DFT results

Q: What does HISS give for MgAu3B (Amm2)?
A: The density of states within about 0.2 eV of the Fermi level is 0.252 states/eV per atom.